{"formula": "LiZr₆TiB₁₆", "sg": "P6/mmm", "xc": "r2SCAN", "formation enthalpy [eV per atom]": -0.92}